DFT results

| Crystal | Symmetry | Method | Remark | ΔE_mix vs. P42/mnm IrO2 and P42/mnm WO2 [meV/atom] |
|---|---|---|---|---|
| WIr3O8 | Immm | GGA-PBEsol | doubtful: the cell and its end members may not have kept one structure | -6.177 |